Calculated properties

InAl3P4 (space group P-43m), Mn on In's site, an ordered alloy
functional: r2SCAN
distance from the Mn atom to its nearest neighbour, P (charge +1): 2.34 Å
displacement of the Mn atom from the lattice site (charge +1): 0.03 Å
distance from the Mn atom to its nearest neighbour, P (charge 0): 2.38 Å
displacement of the Mn atom from the lattice site (charge 0): 0.01 Å
distance from the Mn atom to its nearest neighbour, P (charge -1): 2.43 Å
displacement of the Mn atom from the lattice site (charge -1): 0.00 Å